Calculated properties

the reaction MoO2Cl2* → MoOCl2* + O* on Si-terminated Mo3Si(110) by RPBE//rev-vdW-DF2 (remark: it probably has a faster way to split) => activation barrier relative to the adsorbed reactant 0.55 eV, TS energy vs. gas-phase reactant -0.42 eV
loss of one H atom from adsorbed (CH3)3CNH to the surface, forming (CH3)3CN* and H*, on Si-terminated TaSi2(10-12) by RPBE//rev-vdW-DF2 => activation barrier relative to the adsorbed reactant 1.24 eV
decomposition of surface-bound CCN to surface-bound C2 and nitrogen adatom on Rh(111) by rev-vdW-DF2 (remark: this method missed its lab check) => activation barrier relative to the adsorbed reactant 2.06 eV
C2H5(a) → CH3(a) + CH2(a) on the ruthenium (10-15) surface by r2SCAN+rVV10//rev-vdW-DF2 (remark: the same calculation in rev-vdW-DF2 missed its lab check) => activation barrier relative to the adsorbed reactant 1.08 eV
SiN_ads → N_ads + Si_ads on CoAl(110), Al/Co-terminated by r2SCAN+rVV10//rev-vdW-DF2 (remark: the same calculation in rev-vdW-DF2 missed its lab check; the slab's lower magnetic state isn't used) => activation barrier relative to the adsorbed reactant 0.70 eV
CHC(C)O(a) → CCO(a) + CH(a) on the molybdenum (110) surface by rev-vdW-DF2 (remark: this method missed its lab check) => activation barrier relative to the adsorbed reactant 0.52 eV
the reaction CNH2* → NH2* + C* on Si-terminated TiSi(210) (axes b < c < a) by rev-vdW-DF2 (remark: this method missed its lab check) => activation barrier relative to the adsorbed reactant 1.73 eV
reaction CH4* → CH3* + H* on Al-terminated RuAl(100) precovered with 7.4 CH3 per nm², surface cell area 1.07 nm² by RPBE//rev-vdW-DF2 (remark: the layer rearranges into a higher form than its reference, and a lower one may exist) => activation barrier relative to the adsorbed reactant 2.52 eV, reverse activation barrier from the separately adsorbed products 1.07 eV, TS energy vs. gas-phase reactant 2.56 eV, coverage-induced shift of the transition-state energy from its clean-surface value, both relative to the gas phase 0.78 eV
the reaction CN* → C* + N* on Si-terminated IrSi(011) (axes b < a < c) by optB88-vdW//rev-vdW-DF2 (remark: the same calculation in rev-vdW-DF2 missed its lab check; the barrier may be too low, as DFT didn't follow the whole path) => activation barrier relative to the adsorbed reactant 3.04 eV
the reaction CH3C(C)(CH2)NH2* → CH3C(C)CH2* + NH2* on Mo/N-terminated β-Mo2N(001) by RPBE//rev-vdW-DF2 => activation barrier relative to the adsorbed reactant 0.98 eV
SiHOC(CH3)(CHC(CH3)(O))(ads) → SiOC(CH3)(CHC(CH3)(O))(ads) + H(ads) on Ir(111) by r2SCAN+rVV10//rev-vdW-DF2 (remark: the same calculation in rev-vdW-DF2 missed its lab check) => activation barrier relative to the adsorbed reactant 0.32 eV
the reaction W((CH3)3CN)(N(CH3)2)2* → W(N(CH3)2)2* + (CH3)3CN* on Si-terminated tetragonal WSi2(112) by RPBE//rev-vdW-DF2 => activation barrier relative to the adsorbed reactant 1.35 eV
the reaction Al(CH3O)Cl2* → AlCl2* + CH3O* on Al-terminated Al3Ta(110) by r2SCAN+rVV10//rev-vdW-DF2 (remark: the same calculation in rev-vdW-DF2 missed its lab check) => activation barrier relative to the adsorbed reactant 1.04 eV, TS energy vs. gas-phase reactant -1.98 eV
loss of one H atom from adsorbed CH3NHCH to the surface, forming CH3NHC* and H*, on Si-terminated CoSi2(111) by rev-vdW-DF2 (remark: this method missed its lab check) => activation barrier relative to the adsorbed reactant 0.91 eV
decomposition of adsorbed MoO2 to adsorbed MoO and adsorbed O on the silicon-terminated (10-11) face of hexagonal MoSi2 by rev-vdW-DF2 (remark: this method missed its lab check) => activation barrier relative to the adsorbed reactant 0.90 eV
the reaction CH2NH2* → CHNH2* + H* on N-terminated ε-TaN(10-11) by rev-vdW-DF2 (remark: this method missed its lab check) => activation barrier relative to the adsorbed reactant 0.79 eV